{"compound": "Ni3B2", "space_group": "Immm, orthorhombic", "system": "[001] axis strained uniaxially by +2%", "method": "DFT (r2SCAN)", "longest distance from Ni to its first shell of neighbours [Å]": 2.770, "mean transverse strain [%]": -0.546}
{"compound": "Ni5Sn", "space_group": "Cmmm", "system": "+1% biaxial strain in the (001) plane", "method": "DFT (r2SCAN)", "longest distance from Ni to its first shell of neighbours [Å]": 2.639, "strain normal to the (001) plane [%]": -1.365}
{"compound": "Na2AlNiO4", "space_group": "P2/m, monoclinic", "system": "at 2 GPa", "method": "DFT (r2SCAN)", "remark": "not the ground state", "longest distance from Ni to its first shell of neighbours [Å]": 2.013, "change in volume [%]": -1.342}
{"compound": "Co5Ni3", "space_group": "Cmmm, orthorhombic", "system": "[100] axis strained uniaxially by +1.5%", "method": "DFT (r2SCAN)", "longest distance from Ni to its first shell of neighbours [Å]": 2.504, "mean transverse strain [%]": -0.640}
{"compound": "FePtNi4", "space_group": "Cmmm, orthorhombic", "method": "DFT (r2SCAN)", "longest distance from Ni to its first shell of neighbours [Å]": 2.581}
{"compound": "CoNi4Si10", "space_group": "C2/m, monoclinic", "system": "[001] axis strained uniaxially by -1%", "method": "DFT (r2SCAN)", "longest distance from Ni to its first shell of neighbours [Å]": 2.340, "mean transverse strain [%]": 0.205}
{"compound": "Lu2NiIrAl4", "space_group": "Amm2", "system": "+3% biaxial strain in the (010) plane", "method": "DFT (r2SCAN)", "longest distance from Ni to its first shell of neighbours [Å]": 3.007, "strain normal to the (010) plane [%]": -2.615}
{"compound": "Zr3Ni4Ge4", "space_group": "Immm, orthorhombic", "method": "DFT (r2SCAN)", "longest distance from Ni to its first shell of neighbours [Å]": 2.839}
{"compound": "Fe4Co2PtNi3", "space_group": "Amm2, orthorhombic", "system": "at 3 GPa", "method": "DFT (r2SCAN)", "longest distance from Ni to its first shell of neighbours [Å]": 2.601, "change in volume [%]": -1.588}
{"compound": "Ru3Ni", "space_group": "Pmm2, orthorhombic", "system": "ε_biax = -1.5% in the (001) plane", "method": "DFT (r2SCAN)", "longest distance from Ni to its first shell of neighbours [Å]": 2.680, "strain normal to the (001) plane [%]": 1.274}
{"compound": "Sr2Ni6Sn", "space_group": "C2/m, monoclinic", "system": "[100] axis strained uniaxially by -0.5%", "method": "DFT (r2SCAN)", "longest distance from Ni to its first shell of neighbours [Å]": 2.994, "mean transverse strain [%]": 0.154}
{"compound": "Co2PtNi", "space_group": "Pmma, orthorhombic", "system": "at 4 GPa", "method": "DFT-PBEsol", "longest distance from Ni to its first shell of neighbours [Å]": 2.672, "change in volume [%]": -1.569}
{"compound": "Fe3Co2Ni7", "space_group": "C2", "system": "-1% biaxial strain in the (001) plane", "method": "DFT-PBEsol", "longest distance from Ni to its first shell of neighbours [Å]": 2.480, "strain normal to the (001) plane [%]": 0.540}
{"compound": "CoNi7B4", "space_group": "Amm2, orthorhombic", "method": "DFT-PBEsol", "longest distance from Ni to its first shell of neighbours [Å]": 2.690}
{"compound": "NbNi", "space_group": "Pmma", "method": "DFT (r2SCAN)", "longest distance from Ni to its first shell of neighbours [Å]": 2.858}
{"compound": "NiAlCl6", "space_group": "C2/m, monoclinic", "system": "ε_biax = +1.5% in the (100) plane", "method": "r²SCAN+rVV10", "longest distance from Ni to its first shell of neighbours [Å]": 2.362, "strain normal to the (100) plane [%]": -0.647}
{"compound": "Ni4B3", "space_group": "Pnma, orthorhombic", "system": "at 9 GPa", "method": "DFT (r2SCAN)", "longest distance from Ni to its first shell of neighbours [Å]": 2.582, "change in volume [%]": -3.010}
{"compound": "MnNi5Cu6", "space_group": "Immm, orthorhombic", "system": "at 6 GPa", "method": "DFT (r2SCAN)", "longest distance from Ni to its first shell of neighbours [Å]": 2.525, "change in volume [%]": -3.071}
{"compound": "Fe7Ni", "space_group": "Pmmm, orthorhombic", "method": "DFT (r2SCAN)", "longest distance from Ni to its first shell of neighbours [Å]": 2.475}
{"compound": "Sc2Ni2Ge3", "space_group": "Cmcm", "system": "-1.5% biaxial strain in the (001) plane", "method": "DFT (r2SCAN)", "longest distance from Ni to its first shell of neighbours [Å]": 2.874, "strain normal to the (001) plane [%]": 1.030}
{"compound": "Co4NiPt4Cu", "space_group": "Cm", "system": "at 4.5 GPa", "method": "DFT-PBEsol", "longest distance from Ni to its first shell of neighbours [Å]": 2.756, "change in volume [%]": -1.778}
{"compound": "Ni3Ag2In", "space_group": "C2, monoclinic", "system": "at 10 GPa", "method": "DFT (r2SCAN)", "longest distance from Ni to its first shell of neighbours [Å]": 2.946, "change in volume [%]": -5.838}
{"compound": "Fe2PtNi5", "space_group": "Cmmm, orthorhombic", "method": "DFT-PBEsol", "longest distance from Ni to its first shell of neighbours [Å]": 2.618}
{"compound": "CoPtNiSi3", "space_group": "Pmm2, orthorhombic", "method": "DFT (r2SCAN)", "longest distance from Ni to its first shell of neighbours [Å]": 2.505}